{"formula": "(021)-oriented orthorhombic Ca7O16PdZn8 surface", "sg": "No. 31", "xc": "r²SCAN", "remark": "may be polar", "surface energy σ [J/m2]": 1.10}
{"formula": "tetragonal Al3As2CuSe2", "sg": "No. 115", "xc": "r²SCAN", "atomic volume [Å3/atom]": 22.2}
{"formula": "(211)-oriented cubic Pt4YZn surface", "sg": "No. 216", "xc": "GGA-PBEsol", "surface energy σ [J/m2]": 1.68}
{"formula": "monoclinic Br24Cl12LiSr12Tl11", "sg": "No. 8", "xc": "r2SCAN+rVV10", "density [g cm⁻³]": 4.75, "E_compound − E_competing phases [meV per atom]": 59, "atomization energy per atom [eV atom⁻¹]": 3.68}
{"formula": "hexagonal AcZr35", "sg": "No. 187", "case": "Ac in dilute solid solution", "xc": "r²SCAN", "dopant heat of solution ΔH_sol [eV]": 1.30, "dopant ΔH_sol at saturation [eV]": 1.30, "volume change per dopant atom [Å3]": 12.8, "solute-vacancy binding energy [eV]": 0.65}
{"formula": "cubic CaCu2Sn", "sg": "No. 225", "xc": "r²SCAN", "density [g cm⁻³]": 6.57, "atomization energy per atom [eV atom⁻¹]": 3.49, "Fermi-level density of states [per eV per atom]": 0.234}
{"formula": "orthorhombic GeTi", "sg": "No. 62", "xc": "r²SCAN", "net magnetization [μ_B/atom]": 0.00}
{"formula": "monoclinic BCu16La15O48", "sg": "No. 8", "xc": "r2SCAN+U", "formation energy from the elements [eV atom⁻¹]": -2.19}
{"formula": "triclinic Cs24Sb2Sn7Te23", "sg": "No. 1", "xc": "HSEsol", "atomic volume [Å3/atom]": 45.8}
{"formula": "orthorhombic Ge2Ni", "sg": "No. 64", "xc": "r²SCAN", "formation energy from the elements [eV atom⁻¹]": -0.09}
{"formula": "monoclinic InSe2", "sg": "No. 12", "xc": "r2SCAN+rVV10", "atomic volume [Å3/atom]": 26.1}
{"formula": "orthorhombic AcB6C3La2Ni6", "sg": "No. 69", "xc": "r²SCAN", "formation energy from the elements [eV atom⁻¹]": -0.43}